Simulation summary

Q: What does LDA give for Mg- and Nb-codoped o-HfO$_{2}$ (Pca2₁), Mg at 6.25% and Nb at 12.5% of the cation sublattice (σ = 0, Hf$_{26}$Nb$_{4}$Mg$_{2}$O$_{64}$ SQS (one configuration), monodomain, direction 1 = longest axis, direction 3 = +P defined from the fluorite structure) (remark: not checked against measurements)?
A: The elastic modulus C44 is 88 GPa, the elastic modulus C55 is 92 GPa and the elastic modulus C66 is 132 GPa.

Q: What does HSE06 give for polar orthorhombic (Pca21) Hf0.5Zr0.5O2 with Mg on 6.25% of the cation sites and Ta on 12.5% of the cation sites (stress-free, one quasi-random Hf13Zr13Ta4Mg2O64 cell, single domain, axis 1 the long one and 3 along the polarization as counted from fluorite) (remark: not checked against measurements)?
A: The elastic modulus C44 is 88 GPa, the elastic modulus C55 is 76 GPa and the elastic modulus C66 is 118 GPa.

Q: What does r²SCAN give for polar orthorhombic (space group No. 29) HfO$_{2}$ with Sr on 3.12% of cation sites, compensating V_O on 1.56% and uncompensated V_O on 1.56% of O sites (σ = 0, Hf$_{31}$SrO$_{62}$ SQS (one configuration), monodomain, direction 1 = longest axis, direction 3 = +P defined from the fluorite structure) (remark: not checked against measurements)?
A: The elastic modulus C44 is 91 GPa, the elastic modulus C55 is 83 GPa and the elastic modulus C66 is 120 GPa.

Task: estimate the LDA result for FE-phase ZrO$_{2}$ (Pca21) with [Al] = 12.5% of cation sites, compensating [V_O] = 3.12% of O sites and the dopants filling consecutive cation c-planes one by one (mechanically free, Zr$_{28}$Al$_{4}$O$_{62}$ cell, monodomain, long axis as 1, polarization as 3, sign of P taken from the fluorite reference) (remark: not checked against measurements).
Answer: elastic modulus C44 57 GPa, elastic modulus C55 43 GPa and elastic modulus C66 97 GPa